Calculated properties

r2SCAN meta-GGA gives the (201) surface of TmPd2Si [Pnma] a γ_surf of 1.52 J/m2.

r2SCAN meta-GGA gives the (21-30) facet of Dy1 Mg1 Pd1 [P-62m] a γ_surf of 1.17 J/m2.